Simulation summary

Crystal & System & Method & Remark & net number of Ti atoms deposited per unit area per cycle at 300 °C [atoms/nm²] \\
\hline
thermal ALD of Al3Ti on Al-terminated Al3Ti(110) from Ti(N(CH3)2)2Cl2, then AlH(CH3)2 & doses: 10 Pa for 2 s then 100 Pa for 10 s, with 5 s purges & a mean-field microkinetic model on rev-vdW-DF2 (worse than guessing on published processes) & this model missed its lab check; growth from the precursor alone may be false; the model has no sink for the precursor's carbon, so any that stays limits growth; saturation is unsure, as dense layers rebuild the surface; the cycles deposit an excess of the co-reactant's metal, with solid AlN favoured; the co-reactant alone keeps depositing its own metal & 0.0089 \\